Calculated properties

Compound  Case  Functional  Remark  In 3d XPS binding energy shift vs. the mean over In atoms in the defect-free film [eV]
InGaZnO₄ (amorphous)  In atom (with a share of the trapped electrons; neighbours O at 2.21, 2.25, 2.26 and 2.28 Å; nearest metal In at 2.83 Å; 1.59 Å from the defect) at an O vacancy holding one H (charge -1; as H on metal; the missing O was bonded to 3 In and 1 Ga; nearest metals In at 1.6 Å, In at 1.8 Å, In at 2.2 Å, Zn at 3.5 Å and Ga at 3.6 Å)  HSE06 ΔSCF on r2SCAN geometries  not checked against measurements; a learned potential made the glass; metals trap two of the electrons, and in HSE06 such forms are almost never as stable as charge +1; without the cell's charged background, about 0.2 eV higher per unit of positive charge  -0.14